Computed values

ordered In0.4Ga0.6P [R3m]
functional: MACE-MPA-0 (machine-learned potential)
bulk elastic modulus: 72 GPa